formula, symmetry, system, theory, remark, result
SiH2Cl2* → SiH2Cl* + Cl* on Si-terminated IrSi(011) (b < a < c) with 7.6 Si nm⁻² preadsorbed, -, 1.57 nm² cell, r2SCAN+rVV10//rev-vdW-DF2, not checked against measurements; the surface itself rearranges, reaction energy (each species adsorbed separately) -1.16 eV
luzonite Ga3AlAs4, P-43m, "Sr on Al's site, an ordered alloy, with the pure elements as reservoirs", rev-vdW-DF2 with HSE06 band edges, a lower state may be missing; not converged with the cell's size; not checked against measurements, formation energy with Fermi level in mid gap 1.54 eV; most stable charge with Fermi level in mid gap -1 e